At the HSE06 + spin-orbit coupling level, hole transport in WMoS4 [P-6m2, hexagonal] shows a Seebeck coefficient (1e+18 cm⁻³ doping, 300 K) of 445 μV/K, a Seebeck coefficient (1e+19 cm⁻³ doping, 300 K) of 251 μV/K, a Seebeck coefficient (1e+20 cm⁻³ doping, 300 K) of 89 μV/K and a Seebeck coefficient (1e+21 cm⁻³ doping, 300 K) of 29 μV/K.

At the HSE06 + spin-orbit coupling level, hole transport in Cd4BeTe5 [I-4, tetragonal] shows a Seebeck coefficient (1e+18 cm⁻³ doping, 300 K) of 465 μV/K, a Seebeck coefficient (1e+19 cm⁻³ doping, 300 K) of 271 μV/K, a Seebeck coefficient (1e+20 cm⁻³ doping, 300 K) of 106 μV/K and a Seebeck coefficient (1e+21 cm⁻³ doping, 300 K) of 31 μV/K.

At the HSE06 + spin-orbit coupling level, hole transport in C4H7InO5 [Cmcm, orthorhombic] shows a Seebeck coefficient (1e+18 cm⁻³ doping, 300 K) of 620 μV/K, a Seebeck coefficient (1e+19 cm⁻³ doping, 300 K) of 422 μV/K, a Seebeck coefficient (1e+20 cm⁻³ doping, 300 K) of 230 μV/K and a Seebeck coefficient (1e+21 cm⁻³ doping, 300 K) of 75 μV/K.

At the HSE06 + spin-orbit coupling level, hole transport in Pt3Ga7 [Im-3m, cubic] shows a Seebeck coefficient (1e+18 cm⁻³ doping, 300 K) of -1 μV/K, a Seebeck coefficient (1e+19 cm⁻³ doping, 300 K) of -1 μV/K, a Seebeck coefficient (1e+20 cm⁻³ doping, 300 K) of 0 μV/K and a Seebeck coefficient (1e+21 cm⁻³ doping, 300 K) of -4 μV/K.

At the hybrid DFT (HSE06) level, hole transport in PrPdP [P63/mmc, hexagonal] shows a Seebeck coefficient (1e+18 cm⁻³ doping, 300 K) of -8 μV/K, a Seebeck coefficient (1e+19 cm⁻³ doping, 300 K) of -8 μV/K, a Seebeck coefficient (1e+20 cm⁻³ doping, 300 K) of -7 μV/K and a Seebeck coefficient (1e+21 cm⁻³ doping, 300 K) of -3 μV/K.

At the HSE06 + spin-orbit coupling level, CB electrons in SrAg2F8 [I422, tetragonal] shows a Seebeck coefficient (1e+18 cm⁻³ doping, 300 K) of -719 μV/K, a Seebeck coefficient (1e+19 cm⁻³ doping, 300 K) of -520 μV/K, a Seebeck coefficient (1e+20 cm⁻³ doping, 300 K) of -323 μV/K and a Seebeck coefficient (1e+21 cm⁻³ doping, 300 K) of -134 μV/K.

At the HSE06 + spin-orbit coupling level, CB electrons in SrGaAlS4 [P4/nbm, tetragonal] shows a Seebeck coefficient (1e+18 cm⁻³ doping, 300 K) of -378 μV/K, a Seebeck coefficient (1e+19 cm⁻³ doping, 300 K) of -190 μV/K and a Seebeck coefficient (1e+20 cm⁻³ doping, 300 K) of -58 μV/K.

At the HSE06 + spin-orbit coupling level, CB electrons in LiYW2O8 [P2/c, monoclinic] (remark: The electrons are so heavy that they may hop rather than move in bands, which the calculation assumes) shows a Seebeck coefficient (1e+18 cm⁻³ doping, 300 K) of -701 μV/K, a Seebeck coefficient (1e+19 cm⁻³ doping, 300 K) of -503 μV/K, a Seebeck coefficient (1e+20 cm⁻³ doping, 300 K) of -308 μV/K and a Seebeck coefficient (1e+21 cm⁻³ doping, 300 K) of -135 μV/K.

According to r2SCAN + spin-orbit coupling, CB electrons in CaTiTeO6 [P312, trigonal] has a Seebeck coefficient (1e+18 cm⁻³ doping, 300 K) of -503 μV/K, a Seebeck coefficient (1e+19 cm⁻³ doping, 300 K) of -308 μV/K, a Seebeck coefficient (1e+20 cm⁻³ doping, 300 K) of -134 μV/K and a Seebeck coefficient (1e+21 cm⁻³ doping, 300 K) of -40 μV/K.

According to r2SCAN + spin-orbit coupling, CB electrons in ErCuPb [P63mc, hexagonal] (remark: The undoped crystal's own electrons and holes change the coefficient by 10 μV/K or more up to 10²¹ per cm³ at 300 K, up to 10²¹ at 600 K and up to 10²¹ at 900 K, and the second set's often at heavier doping and lower temperature too. Those values hang on the overlap, and on giving electrons and holes the same relaxation time. r2SCAN can close a real gap. In the DFT code and without spin-orbit coupling, HSE06 gives these bands no gap) has a Seebeck coefficient (1e+18 cm⁻³ doping, 300 K) of -14 μV/K, a Seebeck coefficient (1e+19 cm⁻³ doping, 300 K) of -14 μV/K, a Seebeck coefficient (1e+20 cm⁻³ doping, 300 K) of -14 μV/K and a Seebeck coefficient (1e+21 cm⁻³ doping, 300 K) of -13 μV/K.

At the HSE06 + spin-orbit coupling level, hole transport in Zr3N4 [Fd-3m, cubic] shows a Seebeck coefficient (1e+18 cm⁻³ doping, 300 K) of 619 μV/K, a Seebeck coefficient (1e+19 cm⁻³ doping, 300 K) of 421 μV/K, a Seebeck coefficient (1e+20 cm⁻³ doping, 300 K) of 229 μV/K and a Seebeck coefficient (1e+21 cm⁻³ doping, 300 K) of 82 μV/K.

According to r2SCAN + spin-orbit coupling, electrons in Cs2LiNbS4 [P-1] has a Seebeck coefficient (1e+18 cm⁻³ doping, 300 K) of -610 μV/K, a Seebeck coefficient (1e+19 cm⁻³ doping, 300 K) of -413 μV/K, a Seebeck coefficient (1e+20 cm⁻³ doping, 300 K) of -226 μV/K and a Seebeck coefficient (1e+21 cm⁻³ doping, 300 K) of -88 μV/K.